First-principles data

In-Ga-Zn oxide (amorphous, 1:3:2 metal atomic ratio), Ga atom (neighbours O at 1.87, 1.89 and 1.90 Å; H at 1.56 Å; nearest metal Ga at 2.93 Å; 1.56 Å from the defect) at an O vacancy holding two H (charge +2; as one H on metal and a hydroxyl; the missing O was bonded to 1 In, 1 Ga and 2 Zn; nearest metals Ga at 1.7 Å, Zn at 2.1 Å, Zn at 2.3 Å, In at 2.8 Å and Ga at 3.5 Å) by LAK on r²SCAN geometries (remark: such values missed their lab check; a learned potential made the glass) → ⁷¹Ga C_Q 19.4 MHz, η$_{Q}$ 0.77